DFT results

According to PBEsol, a F_O center in wurtzite BeO (charge +1) has an on-site spring constant k_min of fluorine in the most compliant direction of 7.9 eV/Å², an on-site force constant of F along the intermediate principal axis of 8.1 eV/Å² and a maximum principal value of the onsite force-constant tensor Φii of the fluorine atom of 8.1 eV/Å².